{"compound": "gas-phase dissociative ionization e⁻ + SiH3(SMe) → SiH2(SMe) + H⁺ + 2 e⁻", "method": "ωB97M-V//ωB97X-D3(BJ)", "remark": "not checked against measurements", "thermochemical threshold Eth(0 K) [eV]": 17.27}